First-principles data

Compound & Case & Method & Remark & log10 rate constant (cm3 molecule-1 s-1, 100 °C, high-P limit) & log10 rate constant (cm3 molecule-1 s-1, 200 °C, high-P limit) & log10 rate constant (cm3 molecule-1 s-1, 300 °C, high-P limit) & log10 rate constant (cm3 molecule-1 s-1, 400 °C, high-P limit) \\
\hline
gas-phase silyl-transfer reaction Ta((CH3)3CN)(N(CH3)2)3 + SiHCl3 ⟶ Ta((CH3)3CN)(N(CH3)2)2(SiCl3) + HN(CH3)2 & - & transition-state theory with Eckart tunneling on PW6B95-D3(BJ)//ωB97X-D3(BJ) & not checked against measurements; one step's saddle wasn't found in DFT & -22.2 & -20.7 & -19.7 & -19.0 \\
the gas-phase addition OsO4 + N2H4 → OsO3(NH2NH)(OH) & - & transition-state theory with Eckart tunneling on PW6B95-D3(BJ)//ωB97X-D3(BJ) & not checked against measurements; part of the path wasn't followed, so the barrier may be higher; may be far slower at low pressure & -27.2 & -24.4 & -22.5 & -21.1 \\
the gas-phase silylation NbCl5 + Si2Cl6 → Nb(SiCl3)Cl4 + SiCl4 & - & transition-state theory with Eckart tunneling on PW6B95-D3(BJ)//ωB97X-D3(BJ) & not checked against measurements & -37.0 & -32.5 & -29.5 & -27.4 \\
gas-phase Cp protonolysis CpTa(CO)4 + N2H4 → Ta(NH2NH)(CO)4 + CpH & - & transition-state theory with Eckart tunneling on ωB97M-V//ωB97X-D3(BJ) & this method missed its lab check on rates & -34.8 & -30.7 & -27.9 & -26.0 \\
gas-phase reaction HfCpCl3 + cyclo[OSiH2OSiH2OSiH2] → Hf(OSiH2OSiH2OSiH2(cyclo[CHCHCHCHCH]))Cl3 & second reactant: a molecular model of a siloxane ring of three Si; surface modeled: silica & transition-state theory with Eckart tunneling on ωB97M-V//ωB97X-D3(BJ) & not checked against measurements; another of the model's groups binds in the highest saddle, which may lie too low & -37.7 & -33.2 & -30.2 & -28.1 \\
gas-phase abstraction SiH(N(CH3)2)3 + O → SiH(N(CH2)(CH3))(N(CH3)2)2 + OH & - & transition-state theory with Eckart tunneling on ωB97M-V//ωB97X-D3(BJ) & overstated, as the saddle lies below the reactants & -11.1 & -11.2 & -11.3 & -11.3 \\
homogeneous gas reaction Ga(CH3)3 + NH2 → Ga(CH2)(CH3)2 + NH3 (abstraction route) & - & transition-state theory with Eckart tunneling on PBE0-D3(BJ)//ωB97X-D3(BJ) & - & -14.2 & -14.0 & -13.8 & -13.6 \\
gas-phase reaction Si(OCH3)4 + PH3 → CH3OSi(OCH3)(PH2)OCH3 + CH3OH & - & transition-state theory with Eckart tunneling on PBE0-D3(BJ)//ωB97X-D3(BJ) & the same calculation in ωB97M-V missed its lab check on rates & -41.4 & -35.5 & -31.6 & -28.8 \\
homogeneous gas reaction Ti(CH3)Cl3 + SiCl3 → Ti(CH3)Cl2 + SiCl4 (abstraction route) & - & transition-state theory with Eckart tunneling on r2SCAN-D4//ωB97X-D3(BJ) & not checked against measurements & -16.7 & -16.5 & -16.4 & -16.2 \\
homogeneous gas reaction Zn(CH3)2 + NH2 → Zn(CH2)(CH3) + NH3 (abstraction route) & - & transition-state theory with Eckart tunneling on r2SCAN-D4//ωB97X-D3(BJ) & - & -13.7 & -13.5 & -13.3 & -13.1 \\
gas-phase ligand transfer SiH2(OCH3)2 + SiH4 → SiH3OCH3 + SiH3OCH3 & - & transition-state theory with Eckart tunneling on CCSD(T)//ωB97X-D3(BJ) & not checked against measurements; part of the path wasn't followed, so the barrier may be higher & -29.4 & -26.0 & -23.8 & -22.2 \\
gas-phase protolysis TaH3Cp2 + PH3 → TaH3(PH2)Cp + CpH & - & transition-state theory with Eckart tunneling on ωB97M-V//ωB97X-D3(BJ) & this method missed its lab check on rates & -47.0 & -39.8 & -35.1 & -31.7 \\
the gas-phase protolysis Nb(CH3)3Cl2 + HCOOH → Nb(HCOO)(CH3)2Cl2 + CH4 & - & transition-state theory with Eckart tunneling on r2SCAN-D4//ωB97X-D3(BJ) & the same calculation in ωB97M-V missed its lab check on rates & -16.3 & -16.1 & -15.9 & -15.8 \\
the gas-phase ligand exchange GeCl4 + BBr3 → GeBrCl3 + BBr2Cl & - & transition-state theory with Eckart tunneling on PW6B95-D3(BJ)//ωB97X-D3(BJ) & not checked against measurements & -29.0 & -26.0 & -24.1 & -22.6 \\
IrCl(CO)2 + CH3CH2I → Ir(C2H5)ClI(CO)2 (gas phase, oxidative addition) & - & transition-state theory with Eckart tunneling on r2SCAN-D4//ωB97X-D3(BJ) & the same calculation in ωB97M-V missed its lab check on rates; may be far slower at low pressure; backside and radical paths weren't searched & -15.4 & -15.4 & -15.3 & -15.3 \\
gas-phase proton-transfer ligand exchange between RuOF4 and HN(CH3)2 forming RuO(N(CH3)2)F3 + HF & - & transition-state theory with Eckart tunneling on CCSD(T)//ωB97X-D3(BJ) & the same calculation in ωB97M-V missed its lab check on rates; overstated, as the saddle lies below the reactants; its basis overbinds saddles with such heavy atoms, so the barrier is probably too low & -9.4 & -9.4 & -9.4 & -9.5 \\